## InAlO3 [Cm, No. 8], under biaxial strain of -0.8% in the (010) plane
GGA-PBEsol results
elastic strain energy: 1.724 meV per atom
⟨σ∥⟩ (tension positive): -2.791 GPa

## Ca3SiGe5 [R3], -2.4% biaxial strain in the (0001) plane, other dimensions held
PET-MAD-S 1.6 (machine-learned potential) results
elastic strain energy: 13.87 meV per atom
⟨σ∥⟩ (tension positive): -4.345 GPa

## Ga2AlAs3 [P3m1, No. 156], under biaxial strain of +1.5% in the (0001) plane
r2SCAN+rVV10 results
elastic strain energy: 5.036 meV per atom
⟨σ∥⟩ (tension positive): 2.428 GPa

## Ba2TiSnO6 [Amm2], -1% uniaxial strain along [001]
rigid-ion Morse (force field) results
remark: doubtful
elastic strain energy: 1.013 meV per atom
axial stress under uniaxial loading (tensile positive): -2.433 GPa

## W2MoSi6 [C2/m, No. 12], under biaxial strain of -1.5% in the (001) plane
PET-OMAD-S (machine-learned potential) results
elastic strain energy: 9.301 meV per atom
⟨σ∥⟩ (tension positive): -7.594 GPa

## HgZnSSe [P3m1, No. 156], under biaxial strain of -3% in the (0001) plane
GGA-PBE results
elastic strain energy: 13.12 meV per atom
⟨σ∥⟩ (tension positive): -2.774 GPa

## WVS2Te2 [P3m1, No. 156], under biaxial strain of +4.5% in the (0001) plane
LDA results
remark: doubtful: it includes the strain energy of another functional's geometry
elastic strain energy: 61.05 meV per atom

## CoNi2Ge6 [I4/mmm], +0.5% biaxial strain in the (001) plane
MACE-MPA-0 (machine-learned potential) results
elastic strain energy: 0.456 meV per atom
⟨σ∥⟩ (tension positive): 0.917 GPa

## NiCuAl2 [P4/mmm, No. 123], under biaxial strain of +1% in the (100) plane
MACE-MPA-0 (machine-learned potential) results
elastic strain energy: 0.927 meV per atom
⟨σ∥⟩ (tension positive): 1.204 GPa

## PbCd4S4Se [I-4m2, No. 119], +3% biaxial (100) strain at constant perpendicular cell length
SevenNet-l3i5+D3(BJ) (machine-learned potential) results
elastic strain energy: 15.36 meV per atom
⟨σ∥⟩ (tension positive): 2.924 GPa

## Ti2ZrS3Se3 [P3m1, No. 156], under uniaxial strain of +4.5% in the [1-100] direction
LDA results
elastic strain energy: 13.49 meV per atom
axial stress under uniaxial loading (tensile positive): 4.904 GPa

## TiGeO4 [Cmmm, No. 65], under biaxial strain of +2% in the (100) plane
PW91 results
elastic strain energy: 12.77 meV per atom
⟨σ∥⟩ (tension positive): 10.05 GPa

## spinel Co3O4, under biaxial strain of +1.6% in the (111) plane
PET-OMat-S (machine-learned potential) results
elastic strain energy: 5.351 meV per atom
⟨σ∥⟩ (tension positive): 5.497 GPa

## cubic perovskite BaZrO3, +0.75% [001]/[110] shear strain
optB88-vdW results
elastic strain energy: 0.237 meV per atom
tangential stress: 0.656 GPa

## Pt3Cu [Pmmm, No. 47], under uniaxial strain of +2.4% in the [001] direction
MACE-MPA-0 (machine-learned potential) results
elastic strain energy: 4.264 meV per atom
axial stress under uniaxial loading (tensile positive): 3.485 GPa

## Cu3TaSe3S [R3m, No. 160], under biaxial strain of +0.5% in the (11-20) plane
PET-OMAD-S (machine-learned potential) results
elastic strain energy: 0.257 meV per atom
⟨σ∥⟩ (tension positive): 0.372 GPa